With CCSD(T)//PBE0-D3(BJ), we obtain for the gas-phase reaction MoF5(NHtBu) → MoF5 + NHtBu (remark: not checked against measurements) a BDE at 298 K of 229.6 kJ mol⁻¹.

With ωB97M(2)//PBE0-D3(BJ), we obtain for the gas-phase reaction PBr → P + Br a BDE at 298 K of 260.4 kJ mol⁻¹.